Computed values

Within PBEsol on HSE06 geometries, Li_{i}-Li_{Ga} in monoclinic Ga2O3 (charge 0, spin 1/2, on the Ga site with 4 O at a mean 1.84 Å, about C1 symmetry, nucleus: Ga with 4 O at 1.82 to 1.87 Å, 3.26 Å from the atom with the most spin) (remark: a lower, rearranged state exists; the isotropic part lacks core polarization) is found to have an isotropic hf interaction constant a of ⁶⁹Ga of -22.2 MHz and an axial hyperfine coupling constant b of ⁶⁹Ga (with A∥ = a + 2b) of 0.67 MHz.

a near-interface V_Ga-H defect in an Al2O3/GaN(0001) stack (0.8 Å into the GaN from interface 1, the Ga face, (0001), of GaN against Al2O3) was studied in r2SCAN meta-GGA (remark: one site in one model; not checked against measurements), where its hydrogen binding energy (positive when bound, relative to the free atom) for a charge-conserving reaction at q = -1 equals 4.85 eV and its E_bind(H) (isolated-atom reference, exothermic positive, EF at midgap of GaN) equals 4.85 eV.

Within RPBE at r²SCAN's lattice, F_{i}-Mg_{Si} in 4H-SiC (4H polytype, charge 0, Cs symmetry, local vibrational mode: the highest of 6, mostly of atoms other than the defect's F and Mg) (remark: may lie within the host's longitudinal optical band) is found to have a harm. freq. of 962 cm^-1.

gaseous Zr(NEtMe) (name: (ethylmethylamido)zirconium) was studied in binary-encounter-Bethe (BEB) theory on G0W0 levels//ωB97X-D3(BJ) (remark: not checked against measurements; a ground state's spin is unsure), where its maximum total EI cross section equals 18.9 Å² and its E(σ_max) for electron-impact ionization equals 61 eV.

Within r2SCAN meta-GGA, the recoil ejection of H from the surface of Si(110), with one H on each top Si atom, then modified (added HF: 2.4 per nm²) (kick along the outward normal to the H atom, which has 1 H-Si bond to the surface and lies 0.70 Å below the highest atom, 1.25 nm² cell at 0 K) is found to have a bond length d_H–Si to the substrate before the impulse of 1.49 Å and a Bader partial charge on the recoil hydrogen atom before it is kicked of -0.61 e.

Within harmonic transition-state theory on r²SCAN+rVV10//rev-vdW-DF2, CCHCHCHO(a) → CCHCHCO(a) + H(a) on the Pt(111) facet (remark: the same calculation in rev-vdW-DF2 missed its lab check on barriers) is found to have a log10(kf/s⁻¹) at 200 °C of 9.2, a log10(kf/s⁻¹) at 300 °C of 9.9, a log10(kf/s⁻¹) at 400 °C of 10.4 and a log10 of the reverse reaction rate per site in s⁻¹ at unit coverages and 300 °C of 4.5.

F_{i}-Hf_{In} in ZnGaInO4 (P2/m, #10) (with its cations ordered, on the In site with 6 O neighbours at a mean 2.19 Å, net spin 1 μB at charge +1 and 0 μB at charge 0, in a metastable form at charge 0) was studied in r2SCAN meta-GGA (remark: such barriers missed their lab check, and real ones can be far lower), where its classical thermal barrier for electron capture from the 1D configuration-coordinate model, starting charge state +1 equals 0.00 eV.

Ni_{Nb} in Nb4N3 (I4/mmm, #139) (the lowest of the inequivalent sites, rich limits set by the pure elements or spontaneous vacancies, ignoring other compounds) was studied in PBEsol on r²SCAN geometries (remark: not checked against measurements), where its Ni impurity formation energy in the Nb-rich limit, referenced to bulk Ni equals 2.61 eV and its Ni impurity formation energy in the N-rich limit, referenced to bulk Ni equals 0.57 eV.

Within r2SCAN meta-GGA, a Ga atom (bonded to 4 O; 3.70 Å from the defect) at an O vacancy (charge 0; the missing O was bonded to 3 Zn; nearest metals Zn at 1.6 Å, Zn at 1.7 Å, Zn at 2.1 Å, Zn at 3.0 Å and Zn at 3.0 Å) in amorphous phase of In-Ga-Zn-O with 1:1:4 cation stoichiometry (remark: not checked against measurements; a learned potential made the glass; with the core hole its sign may differ) is found to have an initial-state contribution to the Ga 1s binding energy shift from the average over Ga atoms in the defect-free film of -0.06 eV and an initial-state Ga 1s core-level shift (CLS) from the same atom's binding energy in the pristine structure of -0.04 eV.

Cu_{i}-Ga_{Al} in sapphire (Al2O3) (charge +3, spin 1, about C1 symmetry, nucleus: O with 1 Cu at 1.90 Å, 3 Al at 1.90 to 2.11 Å and 1 Ga at 2.20 Å, 1.9 Å from the atom with the most spin) was studied in r²SCAN on HSE06 geometries (remark: in a test radical the isotropic part was over 25% off the all-electron value), where its a_iso(¹⁷O) equals -21.6 MHz and its anisotropic ¹⁷O hyperfine coupling constant b (A∥ = a + 2b) equals -15.5 MHz.

The reaction Mn(OCH3)* + Cl* + CH3OH(g) → Mn(OCH3)2* + HCl(g) at a top Mn atom (originally bonded to 5 Cl) on MnCl2(10-14) (1.58 nm² cell) was studied in RPBE//r²SCAN+rVV10 (remark: not checked against measurements), where its ΔE of ligand uptake equals 0.62 eV.

Within TASK, a missing oxygen atom near the interface of o-HfO2(100) on a-Al2O3 (1.9 Å into the amorphous Al2O3 from interface 2, at a site bonded to 3 Al) (remark: one site in one model; not converged with the cell's size; a lower structure may be missing; the same calculation in HSE06 missed its lab check) is found to have an effective electron correlation energy, U_eff, of the defect in charge state +1 of -1.11 eV.

Ca_{Co} in CoSi2 (Fm-3m, #225) was studied in r2SCAN meta-GGA, where its q_Bader(Ca) equals 1.17 e, its local magnetic moment on Ca equals 0 μB, its defect relaxation volume equals 26.5 Å3 and its closest Ca-Si contact equals 2.76 Å.

Within HSE06 hybrid DFT, F on O's site next to Sr on Zr's site in monoclinic ZrO2 (P21/c) (charge 0, spin 1/2, on the O site with 3 Zr at a mean 2.09 Å, about C1 symmetry, nucleus: Zr with 7 O at 2.03 to 2.44 Å, 2.05 Å from the atom with the most spin) (remark: this charge is never the stable one) is found to have a ⁹¹Zr quadrupole coupling constant CQ of 30.0 MHz, an electric field gradient asymmetry parameter of 0.39, a ∫(ρ↑ − ρ↓) dV over the atom's Voronoi cell of -0.018 electrons, a s-orbital spin population in the atom's PAW sphere of -0.002 electrons, an atomic p spin population ρp (PAW sphere) of -0.001 electrons and a d-orbital spin population in the atom's PAW sphere of -0.013 electrons.

Within harmonic transition-state theory on RPBE//rev-vdW-DF2, the decomposition of adsorbed SiCl4 to adsorbed SiCl3 and adsorbed Cl on silicon-terminated C54 TiSi2(111) with 13.2 preadsorbed fluorine atoms per square nanometer (1.36 nm² cell) (remark: the surface itself rearranges; the layer rearranges into a lower form than its reference; the layer has a lower arrangement that the search missed; the barrier may be too high, as the path starts above the reactants' lowest state; counts from the reactant's rearranged layer; the top may be too high, as its layer is in a higher form than the reactant's; the search may have missed a lower arrangement of the layer; may include a further rebuilding of the surface; the layer is metastable; may be too fast, as any rise to the separated fragments isn't counted; the reactant is unbound in this method, so this means little) is found to have a log10(kf/s⁻¹) at 200 °C of -27.9, a log10(kf/s⁻¹) at 300 °C of -20.9 and a log10(kf/s⁻¹) at 400 °C of -16.0.

O_i near the SiO2/Si-strained Si0.75Ge0.25(001) interface (3.7 Å into the amorphous SiO2 from interface 2, bonded to 1 O + 1 Si at charge 0, bonded to 2 Si at charge -2, Fermi level at the VBM of Si0.75Ge0.25, against O2 molecules) was studied in HISS (remark: one site in one model; not checked against measurements), where its defect formation energy in charge state 0 equals 1.47 eV.